Simulation summary

At the PBEsol level, HfTaV2C4 (C2/m) (uniaxially strained by +1.5% along [100]) shows a strain-induced change in total energy of 3.231 meV/atom and a uniaxial normal stress (compression negative) of 7.068 GPa.